crystal  space group  case  functional  remark  result  experiment
B₄N₂PAs  Imm2  -  PBE+D3(BJ)  -  unit cell dimension a 2.975 Å; b 13.19 Å; c lattice constant 5.161 Å; ρ_calc 2.904 g cm⁻³; average nearest-neighbor distance 1.706 Å  -
Fe₃Co₃Zn₂C₂  P4mm  -  DFT (PBE)  -  net magnetization 0.52 μB/atom  -
InGaAl₂Se₆  R3  -  DFT (PBE)  -  mean atomic volume 22.7 Å³ per atom  -
Ge₃Si  Cm  -  PET-OMat-S (machine-learned potential)  -  mean atomic volume 22.9 Å³ per atom  -
In2Ga2SbP3  Cmm2  +3.6% shear strain between [100] and [010]  DFT (PBE)  -  average nearest-neighbor distance 2.502 Å; min. P–1NN distance 2.438 Å; largest P–ligand distance in the first coordination shell 2.608 Å  -
SnGeSe₂  Pmc2₁  -  rVV10  -  mean atomic volume 26.9 Å³ per atom  -
Al2AsSb  R3m  -  PET-OMat-S+D3(BJ) (machine-learned potential)  -  C44 28.26 GPa  -
Ni₇Al₂Ge₂  P6̄m2  biaxially strained by -2.25% in the (0001) plane  MACE-MPA-0 (machine-learned potential)  -  mean atomic volume 12.1 Å³ per atom  -
BiCoO₃  R3c  biaxially strained by +2% in the (0001) plane  DFT (PBEsol)  doubtful: the average over energy may be far from the value at the Fermi level itself, and can even change the other way  near-Fermi-level density of states (DOS, window half-width ≈ 0.2 eV) 0.332 states/eV per atom  -
Ba₂TeSeO₆  Pm  -  SevenNet-l3i5 (machine-learned potential)  -  min. optical phonon freq. at Γ (imag. as negative) 47.21 cm-1  -
rock-salt BaS  Fm-3m  -  WC  -  isotropic Poisson ratio (VRH) 0.261; vL (polycrystal) 4.317 km/s; polycrystalline transverse sound velocity 2.457 km/s; Debye temperature derived from elastic moduli 256.0 K  -
fluorite PrO₂  Fm3̄m  P = 4 GPa  DFT (PBEsol)  -  near-Fermi-level density of states (DOS, window half-width ≈ 0.2 eV) 2.552 states/eV per atom; avg. Fermi velocity vF 0.474 10⁵ m/s; degree of spin polarisation around EF 100 %; largest atomic spin magnetic moment 1.101 μB  PrO2 (Fm-3m) at ambient pressure: ordered moment 0.6 μB (for Pr, low temperature, approximate value)